{"compound": "SiC", "space_group": "F4̄3m", "system": "S on C's site at the antiphase boundary on (110), with an in-plane translation away from the ideal structure, q = 0", "method": "r²SCAN", "remark": "the charge may not stay on the guest", "distance from S to its nearest atom (on the site nearest the fault plane) [Å]": 1.795, "distance from S to its nearest atom (far from the fault) [Å]": 2.203, "relaxation volume (far from the fault) [Å³]": 9.6}